First-principles data

4H-ZnS (P6₃mc, No. 186), Rh incorporated on the Zn sublattice (Rh_Zn) (site 2 of 2), 1 out of 16 / HSE / theoretical largest Eg near the Fermi energy 1.652 eV / theoretical E_LUMO − E_HOMO 1.652 eV / total spin magnetic moment of the cell 3 μ_B / highest spin moment of any atom 1.867 μ_B [measured: undoped ZnS (4H, P63mc): band gap = 3.85 eV]
Hf₂CuLaN₄ (Cmcm, No. 63) / PET-OMAD-S (machine-learned potential) / G_VRH 100.5 GPa / aggregate Young's modulus Y (VRH) 255.3 GPa / νH 0.270 / polycrystalline longitudinal sound velocity 5.572 km s⁻¹ / transverse elastic wave velocity in the polycrystal 3.130 km s⁻¹ / Debye characteristic temperature from elastic data 447.4 K
PtRhY (Imma, No. 74), neutral Pt on the Y site (Pt_Y), cell size N_atoms = 36 / r²SCAN / D(E) averaged from about 0.4 eV below to about 0.4 eV above EF 0.680 states/eV per atom
RhIn5 (Pmma) / HSE / D(E) averaged from about 0.4 eV below to about 0.4 eV above EF 0.302 states/eV per atom
Co₅Fe₄(110) slab (I4/mmm, No. 139), 11.9 Å thin film / GGA-PBEsol / D(E) averaged from about 0.2 eV below to about 0.2 eV above EF 0.866 states/eV per atom / spin polarization near the Fermi level -63.39 % / highest spin moment of any atom 2.873 μ_B
Ag₂Pd₂Sr₇ (Imm2, No. 44), neutral Sr vacancy defect (Vac_Sr) (next to 3 Ag and 2 Pd), cell size N_atoms = 33 / r²SCAN (remark: doubtful: the result may have an error that comes from the set-up or the analysis) / average nearest-neighbor outward relaxation at the defect site 0.076 angstrom
AlCaB₃O₇ (Cmme, No. 67), Cd incorporated on the Al sublattice (Cd_Al), 1 out of 4 / HSE / theoretical largest Eg near the Fermi energy 5.457 eV / theoretical E_LUMO − E_HOMO 1.222 eV / total spin magnetic moment of the cell 1 μ_B / highest spin moment of any atom 0.221 μ_B
As₂Te₃ (P1̄, No. 2), Bi incorporated on the As sublattice (Bi_As), 1 out of 18 / MACE-MPA-0+D3(BJ) (machine-learned potential) / energy of substitution -0.31 eV
MgVO3 (Cmcm) / HSE12s / electron effective mass 2.05 m_e
AlPtRh₂ (I4̄m2, No. 119), In incorporated on the Al sublattice (In_Al), 1 out of 8 / GGA-PBEsol / D(E) averaged from about 0.4 eV below to about 0.4 eV above EF 0.998 states/eV per atom
Sn₃S₄Se₂ (C2/m, No. 12), two-dimensional structure, 2L / HSE06@PBE / E_vac − E_CBM 5.00 eV
VCsCl₆(010) slab (C2/m, No. 12), 6.9 Å thin film / r²SCAN / VBM depth below vacuum 7.38 eV
CaGeO3 perovskite (Pnma), (001) surface, 5.3 Å film / GGA-PBEsol / VBM depth below vacuum 5.09 eV
GdAu2In (Fm-3m), (110) surface, 9.8 Å film / HSE / theoretical bandgap 0.00 eV
Al₂Nb₇HfC₆ (P3m1, No. 156) / PET-OMat-S (machine-learned potential) / formation energy per atom -0.58 eV/atom
ordered Sn₀.₅Ge₆.₅C (Cm, No. 8), As incorporated on the Ge sublattice (As_Ge) (site 1 of 13), 1 out of 39 / r²SCAN / energy of substitution 0.72 eV
CrMnIrSi (F-43m), (110) surface, 8.2 Å film / GGA-PBEsol (remark: doubtful) / D(E) averaged from about 0.2 eV below to about 0.2 eV above EF 0.617 states/eV per atom / spin polarization near the Fermi level 38.92 % / highest spin moment of any atom 3.312 μ_B
Pt₄S₃Se₃Te₂ (Cm, No. 8) / r²SCAN+D3(BJ) / D(E) averaged from about 0.4 eV below to about 0.4 eV above EF 0.272 states/eV per atom
Cu₃Pt(100) slab (I4/mmm, No. 139), 3.7 Å thin film / r²SCAN / D(E) averaged from about 0.2 eV below to about 0.2 eV above EF 0.461 states/eV per atom
Sr3Pt7Au2 (C2/m), Ag substituting for Au, 1 in 6 / HSE / energy of substitution 0.21 eV
AlCuSe₂(112̄0) slab (R3m, No. 160), 7.9 Å thin film / GGA-PBEsol / surface energy σ 0.29 J/m²
Sn₃Te(110) slab (P4/mmm, No. 123), 9.2 Å thin film / HSE / theoretical bandgap 0.00 eV
Cu₄Au₄Ge (I4/mmm, No. 139) / HISS / D(E) averaged from about 0.4 eV below to about 0.4 eV above EF 0.219 states/eV per atom
CdPt₅P (P4/mmm, No. 123) / PBEsol+SOC / D(E) averaged from about 0.4 eV below to about 0.4 eV above EF 0.476 states/eV per atom
ZnCuPt₂ (I4/mmm, No. 139) / GGA-PBEsol / D(E) averaged from about 0.2 eV below to about 0.2 eV above EF 0.366 states/eV per atom / Fermi velocity averaged over the Fermi surface 7.708 10⁵ m/s / G_VRH 68.58 GPa / aggregate Young's modulus Y (VRH) 185.9 GPa / single-crystal elastic constant C11 294.7 GPa / single-crystal elastic constant C12 175.5 GPa
ScYB₄ (P6/mmm, No. 191), Ca incorporated on the Y sublattice (Ca_Y), 1 out of 9 / rev-vdW-DF2 / D(E) averaged from about 0.4 eV below to about 0.4 eV above EF 0.312 states/eV per atom
MoHfSi (P31m, No. 157), Ta incorporated on the Mo sublattice (Ta_Mo), 1 out of 9 / GGA-PBEsol / D(E) averaged from about 0.4 eV below to about 0.4 eV above EF 0.832 states/eV per atom
TlOsOCl₄, P incorporated on the O sublattice (P_O) in a sheet, 1 out of 4 / r²SCAN / D(E) averaged from about 0.4 eV below to about 0.4 eV above EF 0.436 states/eV per atom
Al₂SrS₄ (Cccm, No. 66), neutral O interstitial (Oᵢ), cell size N_atoms = 28 / HSE / theoretical largest Eg near the Fermi energy 4.338 eV / theoretical E_LUMO − E_HOMO 4.338 eV
CrMo₂W (P4mm, No. 99), Re incorporated on the W sublattice (Re_W), 1 out of 8 / r²SCAN+SOC / energy of substitution 0.00 eV
Au2AgAl (P4/mmm), (110) surface, 4.4 Å film / r²SCAN+D3(BJ) / vacuum work function 4.58 eV
FeSbSe (P2₁/c, No. 14) / r²SCAN+rVV10 / V/N 17.8 Å³ per atom